MnCoAl2 (space group P4/mmm) was studied in GGA-PBE, where its N(E) within ~0.2 eV of EF equals 0.670 states/eV per atom, its average electron speed at the Fermi level equals 2.865 10⁵ m/s, its spin polarization around the Fermi energy equals -67.83 % and its largest on-site spin moment equals 1.654 Bohr magnetons. monoclinic PtNiGeSi (space group No. 6) was studied in GGA-PBE, where its N(E) within ~0.2 eV of EF equals 0.356 states/eV per atom. NbWS2Se2 (space group P-6m2) (-1.5% uniaxial strain along [11-20]) was studied in optB88-vdW, where its N(E) within ~0.2 eV of EF equals 0.483 states/eV per atom. Within GGA-PBE, 4H-Ag (space group P63/mmc) (started as P63/mmc) is found to have a N(E) within ~0.2 eV of EF of 0.263 states/eV per atom.